K2Ti2O5 in Pbam, orthorhombic (element: O) was studied in r2SCAN, with a core hole, where its average O 1s binding energy (core-hole method) equals 528.09 eV and its largest O 1s core-level shift between any two sites equals 0.41 eV. Within r2SCAN, Co3Ge2As in Pnma, orthorhombic is found to have a maximum local magnetic moment of 0.84 μ_B, a μ_0M of 0.06 T and an absolute DOS spin polarization at E_F of 7 %. Ba10CoMo9O40 in I-4, tetragonal was studied in r2SCAN+U, where its cell volume per atom equals 17 Å3/atom. K4Ta2Se9 in P1 was studied in r2SCAN, where its cell volume per atom equals 33 Å3/atom.